First-principles data

FeMnXeF8 [P2/m]; r2SCAN+rVV10 (remark: the magnetic order is undecided); total magnetic moment per atom 0.09 Bohr magnetons per atom
Mo4B [P42/mnm]; DFT (r2SCAN); total magnetic moment per atom 0.00 Bohr magnetons per atom
WZn3O6 [P6_3/mcm]; DFT (r2SCAN); total magnetic moment per atom 0.00 Bohr magnetons per atom
Bi3CrAs [P2_1]; r2SCAN+rVV10; total magnetic moment per atom 0.00 Bohr magnetons per atom
Al7Te10 [R32]; r2SCAN+rVV10; total magnetic moment per atom 0.00 Bohr magnetons per atom
SnGaTi [P4/mmm]; DFT (r2SCAN); total magnetic moment per atom 0.00 Bohr magnetons per atom
IrInO [R-3]; DFT (r2SCAN); total magnetic moment per atom 0.00 Bohr magnetons per atom
VCuF3 [P3]; r2SCAN+U; total magnetic moment per atom 0.35 Bohr magnetons per atom
kesterite ZnCu2SiS4 [I-4]; DFT (r2SCAN); total magnetic moment per atom 0.00 Bohr magnetons per atom
RuNbS4 [Imm2]; r2SCAN+rVV10; total magnetic moment per atom 0.00 Bohr magnetons per atom
ZrCu3O4 [P-1]; DFT (r2SCAN); total magnetic moment per atom 0.00 Bohr magnetons per atom
AlFe2Sb [P-3m1]; r2SCAN+rVV10 (remark: the magnetic order is undecided); total magnetic moment per atom 1.20 Bohr magnetons per atom
RuFeLa6 [P2_1/m]; DFT (r2SCAN); total magnetic moment per atom 0.00 Bohr magnetons per atom
CuS2C2N2 [P-1]; rev-vdW-DF2; total magnetic moment per atom 0.00 Bohr magnetons per atom
Cd3Mn5O8 [I-43m]; r2SCAN+U; total magnetic moment per atom 0.00 Bohr magnetons per atom
tetragonal scheelite VBiO4 [I4_1/a]; DFT (r2SCAN); total magnetic moment per atom 0.00 Bohr magnetons per atom
OsZrSi [P-62m]; DFT (r2SCAN); total magnetic moment per atom 0.00 Bohr magnetons per atom
Sn2AlInMn8Mo2Nb2 [P4/mmm]; DFT (r2SCAN); total magnetic moment per atom 1.38 Bohr magnetons per atom
AgSbSe [P2_1/c]; DFT (r2SCAN); total magnetic moment per atom 0.00 Bohr magnetons per atom
VBO4 [C2221]; hybrid DFT (HSE06); total magnetic moment per atom 0.00 Bohr magnetons per atom
Si2O3NH [P31]; r2SCAN+rVV10; total magnetic moment per atom 0.00 Bohr magnetons per atom
TiCu2O5 [Imma]; DFT (r2SCAN); total magnetic moment per atom 0.00 Bohr magnetons per atom
MoMg3N4 [Pmn2_1]; DFT (r2SCAN); total magnetic moment per atom 0.00 Bohr magnetons per atom
BiSn2Nb [P4/nmm]; r2SCAN+rVV10; total magnetic moment per atom 0.00 Bohr magnetons per atom
Zr2BaO5 [Cmmm]; DFT (r2SCAN); total magnetic moment per atom 0.00 Bohr magnetons per atom
RhYB2O6 [P2_1/c]; DFT (r2SCAN); total magnetic moment per atom 0.00 Bohr magnetons per atom
Mo3WN6 [P6_3/mcm]; DFT (r2SCAN); total magnetic moment per atom 0.00 Bohr magnetons per atom
NbTa4Ti5Cu5O25 [P2_1]; DFT (r2SCAN); total magnetic moment per atom 0.00 Bohr magnetons per atom
Ti2O3 [Fddd]; r2SCAN+U; total magnetic moment per atom 0.00 Bohr magnetons per atom
WRu2O7 [P-1]; r2SCAN+rVV10; total magnetic moment per atom 0.20 Bohr magnetons per atom
KRb2I2 [P4/nmm]; rev-vdW-DF2; total magnetic moment per atom 0.00 Bohr magnetons per atom
In2ZnP2Te [P-3m1]; r2SCAN+rVV10; total magnetic moment per atom 0.00 Bohr magnetons per atom